formula	system	functional	mean distance from Li to 4 O neighbours (for the defect's Li) [Å]
monoclinic gallium oxide	Ga-site Li (Li_Ga), 0 charge state, 4-fold coordinated Ga site, Cs symmetry	RPBE at r2SCAN's lattice	1.868